Computed values

At the PET-MAD-S 1.6+D3(BJ) (machine-learned potential) level, rhombohedral HgBe<sub>3</sub>S<sub>3</sub>Se (#160) (uniaxial strain ε = -1% along [11-20]) shows a mean atomic volume of 17.2 Å^3/atom.